DFT results

Crystal & System & Functional & Remark & Result \\
\hline
surface reaction CH$_3$C(CH$_2$)CHC(CH$_3$)CH$_2$O* + O* ⟶ CH$_3$C(CH)CHC(CH$_3$)CH$_2$O* + OH* on the Ru(10$\bar{1}$1) slab & - & rev-vdW-DF2 & - & breaking C-H bond distance at the TS 1.49 Å; H-O bond length in the transition state (forming bond) 1.35 Å; absolute value of the transition-state imaginary frequency, frozen slab 1627 cm^-1; net adsorbate charge at the transition state from Bader analysis -1.65 e; ZPVE correction to the forward barrier height -0.14 eV \\
formation of cyclo[C(CH$_3$)CH$_2$CH$_2$CHCH]* and H* from cyclo[C(CH$_3$)CH$_2$CH$_2$CH$_2$CH]* on the Ir(211) facet & - & rev-vdW-DF2 & - & breaking C-H bond distance at the TS 1.46 Å; absolute value of the transition-state imaginary frequency, frozen slab 715 cm^-1; net adsorbate charge at the transition state from Bader analysis 0.03 e; ZPVE correction to the forward barrier height -0.10 eV \\
N(CH$_3$)$_3$(a) → CH$_3$N(CH$_2$)CH$_3$(a) + H(a) on the Mo(110) facet & - & rev-vdW-DF2 & - & breaking C-H bond distance at the TS 1.49 Å; absolute value of the transition-state imaginary frequency, frozen slab 1143 cm^-1; net adsorbate charge at the transition state from Bader analysis -0.34 e; ZPVE correction to the forward barrier height -0.18 eV \\
CH$_3$NCHC(ads) → CH$_2$NCHC(ads) + H(ads) on CoSi(100) with mixed Co/Si termination & - & rev-vdW-DF2 & - & breaking C-H bond distance at the TS 1.65 Å; absolute value of the transition-state imaginary frequency, frozen slab 607 cm^-1; net adsorbate charge at the transition state from Bader analysis -1.63 e; ZPVE correction to the forward barrier height -0.17 eV \\
reaction Pt(acac)* → Pt(CH3C(O)CHC(CH2)O)* + H* on Pt(111) & acac: acetylacetonate & rev-vdW-DF2 & - & breaking C-H bond distance at the TS 1.45 Å; absolute value of the transition-state imaginary frequency, frozen slab 859 cm^-1; net adsorbate charge at the transition state from Bader analysis 0.23 e; ZPVE correction to the forward barrier height -0.18 eV \\
C$_2$H$_6$(a) → C$_2$H$_5$(a) + H(a) on the Cu(111) facet & - & rev-vdW-DF2 & - & breaking C-H bond distance at the TS 1.80 Å; absolute value of the transition-state imaginary frequency, frozen slab 745 cm^-1; net adsorbate charge at the transition state from Bader analysis -0.18 e; ZPVE correction to the forward barrier height -0.16 eV \\
cyclo[CH$_2$CH$_2$CHCHCH$_2$CHCHCH](ads) + O(ads) → cyclo[CCH$_2$CH$_2$CHCHCH$_2$CHCH](ads) + OH(ads) on Rh(211) & - & rev-vdW-DF2 & - & breaking C-H bond distance at the TS 1.53 Å; H-O bond length in the transition state (forming bond) 1.15 Å; absolute value of the transition-state imaginary frequency, frozen slab 1135 cm^-1; net adsorbate charge at the transition state from Bader analysis -0.79 e; ZPVE correction to the forward barrier height -0.21 eV \\
C$_2$H$_2$* dissociation into CHC* and H* on the Si-terminated C49-TiSi$_2$(021) surface (a < c < b) & - & rev-vdW-DF2 & - & breaking C-H bond distance at the TS 1.56 Å; absolute value of the transition-state imaginary frequency, frozen slab 962 cm^-1; net adsorbate charge at the transition state from Bader analysis -2.14 e; ZPVE correction to the forward barrier height -0.17 eV \\
H atom transfer from adsorbed CH$_3$NH to the Al-terminated RuAl(100) surface, leaving CH$_2$NH* & - & rev-vdW-DF2 & - & breaking C-H bond distance at the TS 1.92 Å; absolute value of the transition-state imaginary frequency, frozen slab 400 cm^-1; net adsorbate charge at the transition state from Bader analysis -0.97 e; ZPVE correction to the forward barrier height -0.17 eV \\
CHCC(ads) → CCC(ads) + H(ads) on CoAl(110) with mixed Al/Co termination & - & rev-vdW-DF2 & the program warned about an electronic state & breaking C-H bond distance at the TS 1.68 Å; absolute value of the transition-state imaginary frequency, frozen slab 811 cm^-1; net adsorbate charge at the transition state from Bader analysis -1.85 e; ZPVE correction to the forward barrier height -0.14 eV \\
CH$_2$NC* → CHNC* + H* step on the Ni-terminated δ-Ni$_2$Si(100) slab (axes b < a < c) & - & rev-vdW-DF2 & - & breaking C-H bond distance at the TS 1.78 Å; absolute value of the transition-state imaginary frequency, frozen slab 607 cm^-1; net adsorbate charge at the transition state from Bader analysis -0.66 e; ZPVE correction to the forward barrier height -0.15 eV \\
the reaction CCHCHCHC* → CCHCHCC* + H* on Al/Ni-terminated NiAl(110) precovered with 8.5 O per nm² & 0.94 nm² cell & rev-vdW-DF2 & the surface itself rearranges; the layer rearranges into a higher form than its reference, and a lower one may exist & breaking C-H bond distance at the TS 1.49 Å; absolute value of the transition-state imaginary frequency, frozen slab 1104 cm^-1; net adsorbate charge at the transition state from Bader analysis -2.35 e; ZPVE correction to the forward barrier height -0.20 eV \\
surface reaction CH$_3$N(C)CH$_2$C* + O* ⟶ CH$_3$N(C)CHC* + OH* on the Ni(111) slab & - & rev-vdW-DF2 & - & breaking C-H bond distance at the TS 1.45 Å; H-O bond length in the transition state (forming bond) 1.23 Å; absolute value of the transition-state imaginary frequency, frozen slab 1492 cm^-1; net adsorbate charge at the transition state from Bader analysis -1.30 e; ZPVE correction to the forward barrier height -0.15 eV \\
the reaction CpH* → (Cp)* + H* on W(110) & - & rev-vdW-DF2 & - & breaking C-H bond distance at the TS 1.48 Å; absolute value of the transition-state imaginary frequency, frozen slab 978 cm^-1; net adsorbate charge at the transition state from Bader analysis -1.18 e; ZPVE correction to the forward barrier height -0.12 eV \\
reaction Co(iPr-amd)* → Co(CH3CH(CH3)NC(CH2)NCH(CH3)CH3)* + H* on Si-terminated CoSi2(111) & iPr-amd: N,N'-diisopropylacetamidinate & rev-vdW-DF2 & - & breaking C-H bond distance at the TS 1.65 Å; absolute value of the transition-state imaginary frequency, frozen slab 1020 cm^-1; net adsorbate charge at the transition state from Bader analysis -0.78 e; ZPVE correction to the forward barrier height -0.24 eV \\
the reaction CH3CH* → CH2CH* + H* on Si-terminated NiSi2(111) & - & rev-vdW-DF2 & - & breaking C-H bond distance at the TS 1.48 Å; absolute value of the transition-state imaginary frequency, frozen slab 990 cm^-1; net adsorbate charge at the transition state from Bader analysis -0.95 e; ZPVE correction to the forward barrier height -0.17 eV \\